Computed values

With r2SCAN+rVV10, we obtain for the (101) surface of Zr5RuCo4 [P4/mmm] (9.3 Å film) a density of states within about 0.2 eV of the Fermi energy of 0.613 states/eV per atom, a spin polarization near the Fermi level of 23.89 % and a largest atomic spin magnetic moment of 1.526 μB. Calculations on AlB2-type VB2 [P6/mmm] with DFT-r2SCAN yield a density of states within about 0.2 eV of the Fermi energy of 0.383 states/eV per atom and an average vF of 5.099 10⁵ m/s. With r2SCAN+D3(BJ)-ATM+SOC, we obtain for a (001)-oriented surface of Sc3Se2Si [No. 71] (11.5 Å film) a density of states within about 0.2 eV of the Fermi energy of 0.419 states/eV per atom. Calculations on a 2D form of SSe3SnTa [No. 6] (2 layers) with HSE06+D3(BJ) yield a density of states within about 0.2 eV of the Fermi energy of 0.322 states/eV per atom.